A neutral Si$_{i}$ center in tetragonal SrRh$_4$Si$_3$ (P4/mmm, no. 123) (32-atom cell, μ$_i$ = μ$_i$(pure element)) was studied in PET-OMat-S (machine-learned potential), where its energy of formation equals -0.8 eV.
Within MS0, the (110) face of cubic MgScPtAu (F$\bar{4}$3m, no. 216) (6.9 Å thick film) is found to have a DOS near E$_F$ (about ±0.2 eV) of 0.608 states/eV per atom.
The (110) face of cubic MgScCuZn (F$\bar{4}$3m, no. 216) (9.0 Å thick film) was studied in DFT-LDA, where its work function equals 3.9 eV.
A neutral Va$_{Sc}$ center (next to 2 As and 4 Sb) in orthorhombic Sc$_4$AsSb$_3$ (Cmmm, no. 65) (32 atoms per supercell) was studied in DFT (PBEsol), where its DOS near E$_F$ (about ±0.4 eV) equals 0.320 states/eV per atom.
Within HSE06 hybrid DFT, the (110) face of tetragonal V$_4$MoMn$_5$ (P4/mmm, no. 123) (4.0 Å thick film) (remark: doubtful: it includes the strain energy of another functional's geometry) is found to have a surface energy per unit area of 3.5 J/m².
orthorhombic Nb$_8$Ge (Fmmm, no. 69) was studied in MS-B86bl (remark: doubtful: it includes the strain energy of another functional's geometry), where its enthalpy of formation equals -0.1 eV atom⁻¹.
Within rVV10, a 2D sheet of trigonal Ca$_2$MnI$_6$ (P$\bar{3}$1m, no. 162) (layer count 1) is found to have an enthalpy of formation of -1.5 eV atom⁻¹.
Within HSEsol, the (11$\bar{2}$0) face of trigonal AlSiCN (P3m1, no. 156) (7.7 Å thick film) is found to have an electron affinity χ of 2.9 eV.
The (10$\bar{1}$0) face of hexagonal Zr$_3$PtNi$_2$Zn$_3$ (P$\bar{6}$2m, no. 189) (18.0 Å thick film) was studied in HISS, where its calculated VBM–CBM gap equals 0.0 eV.
The (100) face of tetragonal Ta$_3$TiC$_4$ (I4/mmm, no. 139) (6.6 Å thick film) was studied in r2SCAN meta-GGA, where its DOS near E$_F$ (about ±0.2 eV) equals 0.290 states/eV per atom.
The (001) face of orthorhombic Fe$_6$Pt$_5$Ni (Immm, no. 71) (11.2 Å thick film) was studied in r2SCAN meta-GGA, where its ⟨d$_{NN}$⟩ equals 2.596 Å, its extent of the slab's atomic coordinates along the surface normal equals 9.550 Å and its min. internuclear distance equals 2.553 Å.
A neutral Cd$_{Hg}$ center in trigonal Cd$_4$HgZnSe$_6$ (P3m1, no. 156) (48 atoms per supercell) was studied in r2SCAN meta-GGA, where its calculated largest eigenvalue gap in the neighborhood of the Fermi level equals 0.736 eV and its calculated HOMO-LUMO gap equals 0.736 eV.